Computed values

## GaN (gallium nitride), Mg-Mn pair (Mg_Ga–Mn_Ga), charge -1, spin 2, about Cs symmetry, nucleus: Mn with 4 N at 1.89 to 2.02 Å, part of the defect and with the most spin
HSE results
remark: transition-metal guests' couplings missed their lab check; the orbital term is left out, and may be large
smallest-magnitude principal value of the ⁵⁵Mn hyperfine tensor: -61.1 MHz
intermediate-magnitude principal value of the ⁵⁵Mn hyperfine tensor: -96.1 MHz
strongest principal component of the manganese-55 hyperfine interaction: -146 MHz
core-polarisation part of the ⁵⁵Mn Fermi contact term: -236 MHz